Computed values

| compound | space group | case | functional | remark | result |
|---|---|---|---|---|---|
| protolytic elimination of CH3OH from Ta(CH3O)5 + HCl to form Ta(CH3O)4Cl in the gas phase | - | - | ωB97X-D3(BJ) | - | r_Ta–Cl (new bond in product 1) 2.39 Å; Mayer bond order of the new Ta-Cl bond in the first product 0.93; Hirshfeld atomic charge of tantalum in product 1 0.82 e; r(H–O) for the bond formed in the second product 0.96 Å; second-product Mayer bond order for the newly created H–O bond 0.98 |
| *MoO(OH)Br2 → *MoOBr2 + *OH on the Si-terminated (110) facet of Mo5Si3 | - | - | harmonic transition-state theory on r²SCAN+rVV10//rev-vdW-DF2 | the same calculation in rev-vdW-DF2 missed its lab check on barriers | log10 k_fwd (s⁻¹) at 200 °C 9.9; log10 k_fwd (s⁻¹) at 300 °C 10.6; log10 k_fwd (s⁻¹) at 400 °C 11.1; 300 °C reverse rate constant per site at unit coverages, log10(k/s⁻¹) 9.0 |
| amorphous InGaZnO4 (cooled at 3 K/ps) | - | Ga atom (bonded to 4 O; 2.64 Å from the defect) at interstitial H (charge -1; as H on metal; nearest metals Ga at 1.8 Å, In at 1.9 Å, Ga at 2.6 Å, In at 2.8 Å and Zn at 3.5 Å) | r²SCAN | such values missed their lab check; a learned potential made the glass; usually not the lowest form at this charge; includes a lasting rearrangement of the glass | ⁷¹Ga NMR quadrupolar coupling parameter C_Q -21.0 MHz; EFG tensor asymmetry 0.59 |
| zircon-type ZrSiO4 | - | substitutional Ru on the Zr site | r²SCAN | this charge state isn't settled | QTAIM charge of the Ru atom with the defect in the 0 charge state 2.06 e; QTAIM charge of the Ru atom with the defect in the -2 charge state 1.24 e |
| B-Nb2O5 | C2/c | Pt on Nb's site | HSE06 | - | E_ZPL (electron capture, initial charge 0) 2.59 eV; reorganisation energy λ for electron capture by a centre of charge 0 1.36 eV; average phonon energy for electron capture in charge state 0 50 meV; Huang–Rhys factor S (lower bound, electron capture, q = 0) 27.3; classical electron capture barrier for charge state 0 0.28 eV; peak emission energy Eem for electron capture at charge 0 (if radiative) 1.23 eV |
| the aqueous cleavage of the Ga-N bond of GaF2(H2O)-NHGa(OH)2(H2O) (a cluster model of GaN) by acid hydrolysis with H3O⁺ | - | 3 further explicit waters, etchant at 1 mol/L, hydrolysis | r²SCAN-D4/SMD//B3LYP-D4 | this method missed its lab check; includes the metal's uptake of water; the metal may hold too few waters; forms with a further bridge, which can be much lower, were left out | Gibbs energy change ΔG for forming the prereaction complex from the separated reactants at 25 °C -35.1 kJ mol⁻¹; transition-state Gibbs energy measured from the separated reactants, for breaking of the Ga-N bond and transfer of H, 25 °C 42.2 kJ mol⁻¹; free energy of the product complex with respect to the isolated reactants at 25 °C -60.3 kJ mol⁻¹ |
| uncovered (111) face of rhodium | - | band of the antisymmetric Co-C stretch of CH bonded to two C and Co (2 modes per cell) at the reacting site after the step CoCp(CO)2 → Co(C5H5)(CO)* + CO*, 1.0 nm² cell | rev-vdW-DF2 | such values missed their lab check in r2SCAN+rVV10; the product may have lower forms | harmonic freq. (intensity-weighted avg.) 352 cm⁻¹ |
| amorphous Al2SiO5 | - | reaction Si-O + H2 → Si-H + H-O of one molecule with one Si-O bond, at one 1.62 Å bond picked as typical, with the attacked Si bonded to 5 O, and the leaving O to 1 Si and 2 Al at angles of 93° and 132° to the bond | r²SCAN+rVV10 | this method missed its lab check on reaction energies; a learned potential made the glass; other bonds change too; the search is unsure in glasses with a metal; the attacked bond doesn't fully break | reaction energy relative to the gas-phase molecule and the pristine glass (negative = exothermic) 1.61 eV |
| transition state for conversion of Ga(CH3)2(OH) and H2O into Ga(CH3)(OH)2 and CH4 by homogeneous vapor-phase protonolysis | - | singlet path | ωB97X-D3(BJ) | - | bond-breaking Ga···C distance 2.19 Å; Mayer bond order of the scissile gallium–carbon bond 0.57; bond-breaking H···O distance 1.24 Å; Mayer bond order of the scissile hydrogen–oxygen bond 0.44; length of the forming Ga–O bond 1.97 Å; Mayer bond order between the bond-forming Ga and O atoms 0.62 |
| amorphous ZrO2 on amorphous Al2O3 | - | O atom (bonded to 4 Zr at 2.08 to 2.36 Å; 2.3 Å from the defect's centre; 5.9 Å into the amorphous ZrO2 from the interface) at an O vacancy (charge 0; 5.6 Å into the amorphous ZrO2 from the interface) in a stack | PBEsol ΔSCF on HSE06 geometries | atoms' shifts narrowly missed their lab check; one small model of the interface | ΔBE (O 1s, same atom, with defect minus without) 0.08 eV; O 1s core-level shift in the initial-state approximation, with respect to the same atom in the absence of the defect 0.21 eV; final-state (screening) contribution to the O 1s binding energy shift relative to the same atom in the defect-free structure -0.13 eV |
| boundary diffusion of interstitial F along the [001]-axis Σ5 (310) symmetric tilt grain boundary in CsCl-type NiAl | - | - | PBEsol | not checked against measurements | segregation energy referenced to the identical defect in bulk NiAl (negative values favor segregation) -2.17 eV |
| gaseous LaCl3(OH2) | - | name: aquatrichlorolanthanum | binary-encounter-Bethe (BEB) theory on G0W0 levels//ωB97X-D3(BJ) | not checked against measurements | electron-impact total ionization cross section (TICS) at 100 eV 17.7 Å²; electron-impact total ionization cross section (TICS) at 200 eV 13.7 Å²; electron-impact total ionization cross section (TICS) at 500 eV 7.84 Å²; electron-impact total ionization cross section (TICS) at 1000 eV 4.71 Å² |
| Si dangling bond (backed by two Si and one O) with added O near the interface of HfO2/SiO2 on Si(001) | - | 0.5 Å into the Si from interface 4, the lower (001) face of Si against SiO2 | HSE06 | one site in one model; the passivant also bonds to other atoms | net magnetic moment (spin only) in charge state -1 0.00 μB; shortest bond distance from the O atom, to a neighbouring Si, charge state -1 1.642 Å; IAO charge of the O atom, charge state -1 -0.90 e |
| otherwise H-covered AlN(0001) | - | reaction H2(g) + C2H5* → H* + C2H6(g) (exchange with a surface group; the molecule's H atom bonds to the surface group's C atom, and the rest of the molecule stays on the surface) at a surface Al atom, H on three top atoms in four, a neighbouring Al bears H, 1.00 nm² cell | HSE06-D3(BJ)//r²SCAN+rVV10 | not checked against measurements; a higher saddle may lie on the way | barrier height referenced to the adsorbed state 0.92 eV; ΔE‡ measured from the infinitely separated reactants 0.50 eV |
| cubic AuAl2 | Fm-3m | isolated [110] wire in vacuum, 1.07 nm in diameter,, 21 atoms per repeat, as Al14Au7 | PBEsol + non-self-consistent spin-orbit coupling on rescaled r²SCAN geometries | partly reconstructed from the ideal cut | DOS at EF 0.425 states/(eV atom) |
| CH2 adsorbed on Ru(0001) precovered with 1.3 hfac per nm² | - | 1.59 nm² cell, hfac: hexafluoroacetylacetonate | optB88-vdW//rev-vdW-DF2 | the same calculation in rev-vdW-DF2 missed its lab check on clean surfaces; the clean surface's cell may differ in width | adsorption energy relative to that on the clean surface (positive = destabilized) -0.06 eV |
| amorphous In-Ga-O with In:Ga = 3:1 | - | In atom (bonded to 5 O; 3.42 Å from the defect) at interstitial H (charge +1; as a hydroxyl; nearest metals In at 2.7 Å, In at 2.7 Å, In at 2.8 Å, In at 2.9 Å and In at 3.0 Å) | LAK on r²SCAN geometries | such values missed their lab check, which had only other elements; a learned potential made the glass; includes a lasting rearrangement of the glass; the sign means little, as η is near 1 | quadrupole coupling constant C_Q of ¹¹⁵In 141 MHz |
| initially clean MgO(100) in which O is replaced by 2 F, 11.4 per square nanometre | - | recoil ejection of MgF4 from the surface, kick along the outward normal to the group MgF4 as a whole with ligands that it shared with its neighbours, which has 1 Mg-F and 7 F-Mg bonds to the surface and whose Mg lies 0.45 Å below the highest atom, 1.41 nm² cell at 0 K, one trajectory after a recoil of 23.88 eV | r²SCAN molecular dynamics | the fragment may still share charge with the slab where its flight was stopped | sphere-integrated magnetic moment on the MgF4 fragment after 7.95 fs 0.00 μB; sphere-integrated magnetic moment on the MgF4 fragment after 15.8 fs 0.00 μB; sphere-integrated magnetic moment on the MgF4 fragment after 24.54 fs 0.00 μB; sphere-integrated magnetic moment on the MgF4 fragment after 34.27 fs 0.00 μB; sphere-integrated magnetic moment on the MgF4 fragment after 44.66 fs 0.00 μB; sphere-integrated magnetic moment on the MgF4 fragment after 57.92 fs 0.00 μB |
| surface reaction Ir(CH2CHCH2)(CO)3(ads) + O(ads) → Ir(CH2CCH2)(CO)3(ads) + OH(ads) on Ir(111) bearing 7.4 preadsorbed O per nm² | - | 1.61 nm² cell | harmonic transition-state theory on rev-vdW-DF2 | this method missed its lab check on clean surfaces' barriers; a ligand is bound by another atom than usual; an adsorbed state may be short-lived; the barrier may be far too high, as the path may not begin at the reactant's lowest pose; may be too fast, as any rise to the separated fragments isn't counted | log10 of the forward rate constant in s⁻¹ at 200 °C, per site at unit coverages -1.5; log10 of the forward rate constant in s⁻¹ at 300 °C, per site at unit coverages 1.2; log10 of the forward rate constant in s⁻¹ at 400 °C, per site at unit coverages 3.1 |
| zinc-blende InP | F-43m | pair made of substitutional N on the P site and a P monovacancy, charge 0, spin 1/2, about C1 symmetry, nucleus: P with 4 In at 2.54 to 2.64 Å, 2.64 Å from the atom with the most spin, mean of 2 alike | PBEsol on HSE06 geometries | this charge is never the stable one | ∫(ρ↑ − ρ↓) dV over the atom's Voronoi cell 0.064 electrons |
| gaseous Ti(CH2tBu)Cl3 | - | name: trichloro(neopentyl)titanium | ωB97M-V//ωB97X-D3(BJ) | not checked against measurements | vertical ionisation energy (VIE) 9.90 eV; electron affinity (vertical) 1.93 eV; adiabatic electron affinity (AEA) 2.49 eV; anion vertical electron detachment energy (VEDE) 2.89 eV |
| amorphous phase of In-Ga-Zn-O with 1:3:2 cation stoichiometry | - | O atom (bonded to 3 Ga; 3.68 Å from the defect) at an O vacancy with one H 3.9 Å away (charge -1; as H on metal; the missing O was bonded to 2 Ga and 1 Zn; the metals nearest to the vacant site are Zn at 1.2 Å, Ga at 1.8 Å, Ga at 2.2 Å, Zn at 3.1 Å and Zn at 3.6 Å) | HSE06 on r²SCAN geometries | such values missed their lab check; a learned potential made the glass; metals trap two of the electrons, and in HSE06 such forms are almost never as stable as charge +1; includes a lasting rearrangement of the glass | ¹⁷O QCC (C_Q) 5.42 MHz |
| isolated Mo adatom on Al(111) whose top layer contains Ga at a fraction of 1/4 | - | - | transition-state theory on PBEsol with r²SCAN+rVV10's prefactor | not checked against measurements; the adatom is metastable, as it's lower once it enters or rearranges the surface; functionals disagree on its spin; the added element's arrangement is assumed; the prefactor is assumed, and may be tenfold off; only a scale, as the barrier is under 3 kT | adatom-surface atom exchange rate per path at 25 °C 1.2e+12 s⁻¹; adatom-surface atom exchange rate per path at 100 °C 1.5e+12 s⁻¹; adatom-surface atom exchange rate per path at 250 °C 2e+12 s⁻¹; adatom-surface atom exchange rate per path at 400 °C 2.4e+12 s⁻¹ |
| beta-Si3N4 | P63/m | pair made of substitutional C on the Si site and a N monovacancy, on the N site with 3 Si neighbours at a mean 1.73 Å, net spin 0 μB at charge +1 and 1 μB at charge 0 | HSE06 | - | ΔQ (+1/0) 1.09 amu^½ Å; largest atom displacement on changing charge state, +1/0 0.22 Å |